Simulation summary

r²SCAN run on zircon ScVO4 finished: shear modulus = 47 GPa, Young's modulus = 129 GPa